DFT results

| Compound | Case | Functional | Remark | Result |
|---|---|---|---|---|
| amorphous InGaZnO4 | Zn atom (bonded to 4 O; to 5 O without the defect; 2.13 Å from the defect) at an O vacancy holding one H (charge -1; as H on metal; the missing O was bonded to 1 Ga and 2 Zn; nearest metals Ga at 1.7 Å, Zn at 1.9 Å, Zn at 2.1 Å, Ga at 3.2 Å and Ga at 3.6 Å) | HSE06 on r²SCAN geometries | such values missed their lab check; a learned potential made the glass; it may ionize in a larger cell; metals trap two of the electrons, and in HSE06 such forms are almost never as stable as charge +1 | ⁶⁷Zn C_Q 14.7 MHz |
| Al(CH3CH(CH2)CH3)2Cl → Al(CH3CH(CH2)CH3)Cl + CH3CH(CH2)CH3 (all species adsorbed, RhAl(110), Al/Rh termination) | - | rev-vdW-DF2 | this method puts whole depositions too far uphill; an adsorbate has partly split | reaction energy relative to isolated adsorbed species, without coadsorbate interactions -0.01 eV |